## monoclinic InGaB$_2$N$_3$Sb (space group Cm)
r²SCAN results
density: 4.733 g/cc
average nearest-neighbor distance ⟨d$_{NN}$⟩: 1.773 angstrom
lattice parameter a: 14.51 angstrom
lattice constant b: 2.684 angstrom
unit cell dimension c: 7.189 angstrom
interaxial angle β in the conventional cell: 112.0 °

## Na2HfTeO6 (space group R-3)
r²SCAN results
volume: 12 Å³/atom

## cubic TiIrZnAl (space group F$\bar{4}$3m)
GGA-PBEsol results
harmonic mean of the directional hole effective masses: 0.655 m₀
Hill-averaged shear modulus G$_H$: 49.54 GPa
VRH-averaged elastic modulus E: 136.4 GPa
elastic stiffness constant C$_{11}$: 198.3 GPa
elastic stiffness constant C$_{12}$: 177.0 GPa

## monoclinic TaNbAsBi (space group Pc)
GGA-PBEsol results
lowest q = 0 optical phonon frequency ν$_{opt}$ (minus sign if imaginary): 62.25 cm⁻¹

## I-Cu$_2$WS$_4$
vdW-DF3-opt1 results
E$_f$: -0.5 eV per atom

## Y2RuCo3 (space group R-3m)
PBEsol+DMFT results
largest lasting magnetic moment of any d shell in the paramagnetic regime: 0.485 Bohr magnetons
largest instantaneous d-shell magnetic moment: 1.551 Bohr magnetons
quasiparticle mass renormalisation: 1.685

## hexagonal CaAuBi (space group P6$_3$mc)
SevenNet-l3i5 (machine-learned potential) results
remark: without LO-TO splitting
ω$_{max}$(Γ): 132 cm⁻¹

## orthorhombic Hg$_4$ZnSe$_2$Te$_3$ (space group Imm2)
vdW-DF3-opt2 results
remark: doubtful: it includes the strain energy of another functional's geometry
E$_f$: -0.2 eV per atom